Calculated properties

formula & system & method & remark & result \\
\hline
Si(100)-(2×1):H (one H per dimer atom) & reaction Si-H* + Al(iBu)3 → Si-Al(iBu)2* + isobutane (ligand exchange on a hydrogen-ended surface), 1.18 nm² cell & r²SCAN+rVV10 & crowded by its periodic images & out-of-plane dipole moment change per cell from the starting surface to the transition state (outward positive) 0.22 e Å; Hirshfeld partial charge of the reacting Si at the TS 0.01 e; Hirshfeld partial charge of the reacting H at the TS -0.01 e; Hirshfeld partial charge of the reacting Al at the TS 0.39 e; Hirshfeld partial charge of the reacting C at the TS -0.14 e \\
clean GaP (001) 2×4 mixed-dimer structure & reaction PH2C(CH3)3(g) → PHC(CH3)3* + H* (dissociative adsorption; PHC(CH3)3 goes to the Ga atom and H to the P atom) at the two atoms of one dimer (bare Ga and bare P), 2.36 nm² cell & r²SCAN+rVV10 & - & out-of-plane dipole moment change per cell from the starting surface to the transition state (outward positive) 0.47 e Å; Δμ⊥ of the cell (outward), products adsorbed relative to the surface before the step -0.04 e Å \\
H-covered Ge(111) with one adatom bound to each topmost Ge & etch step (*Ge)SiH2F + HF(g) → *GeH + SiH2F2(g) (HF breaking the last Si-Ge back bond), 1.25 nm² cell & r²SCAN+rVV10 & - & change in surface-normal dipole per cell at the TS vs. the pre-reaction surface (outward positive) -0.05 e Å; Hirshfeld charge of the reacting Ge in the TS 0.02 e; Hirshfeld charge of the reacting Si in the TS 0.37 e; Hirshfeld charge of the reacting F in the TS -0.17 e; Hirshfeld charge of the reacting H in the TS 0.03 e; change in outward dipole moment per cell after the reaction step and removal of any gaseous product, relative to the surface before the step 0.07 e Å \\
Si₀.₅Ge₀.₅(100) with each Si–Ge dimer capped by OH at Si and H at Ge, alternating sides along the row & etch step (*GeH)(*Si)2Si(OH) + HF(g) + HF(g) → (*GeH)(*Si)2SiF + HF(g) + H2O(g) (HF replacing OH, with a second HF as the proton's relay), at the Si that starts bonded to O at 1.66, Si at 2.35, Si at 2.36 and Ge at 2.47 Å, whose 1.66 Å bond breaks, 1.22 nm² cell & r²SCAN+rVV10 & one random arrangement of the alloy & change in surface-normal dipole per cell at the TS vs. the pre-reaction surface (outward positive) -0.02 e Å; Hirshfeld charge of the reacting Si in the TS 0.18 e; Hirshfeld charge of the reacting O in the TS -0.14 e; change in outward dipole moment per cell after the reaction step and removal of any gaseous product, relative to the surface before the step -0.19 e Å \\
α-cristobalite SiO2(101) with 4.9 single silanols per nm² & etch step (*CH2)2(*O)SiF + HF(g) + H2O(g) → (*CH2)2SiF2 + *OH + H2O(g) (HF breaking the Si-O back bond, with H2O as the proton's relay; CH2 in place of two of the site's O neighbours), 1.63 nm² cell & r²SCAN+rVV10 & the saddle covers only a later part of the step & change in surface-normal dipole per cell at the TS vs. the pre-reaction surface (outward positive) 0.07 e Å \\
β-Si₃N₄(0001) with respective NH₂ and NH surface densities of 6.0 and 6.0 nm⁻² & reaction Ga-N-H* + SiH2Cl2 → Ga-N-SiH2Cl* + HCl (next cycle's ligand exchange; following N-H* + GaMe3 → N-GaMe2* + CH4 and then N-GaMe2* + NH3 → N-GaMe(NH2)* + CH4 and then N-GaMe(NH2)* + NH3 → N-Ga(NH2)2* + CH4; the grafted Ga is bonded to one N and one NH2 of the surface), 1.50 nm² cell & r²SCAN+rVV10 & - & change in outward dipole moment per cell from the pre-reaction to the post-reaction surface (any gaseous product removed) -0.40 e Å \\